compound	space group	method	result
Li$_2$GaBSe$_4$	I-4	HSE06	formation energy -0.84 eV/atom
Sr$_2$CaF$_6$	I4/mmm	r²SCAN	formation energy -4.23 eV/atom
LiErS2	P-3m1	rev-vdW-DF2	volume 19.9 Å³/atom
BeN$_2$ (beryllium dinitride)	P6$_3$/m	r²SCAN+rVV10	magnetic moment 0.00 μB/atom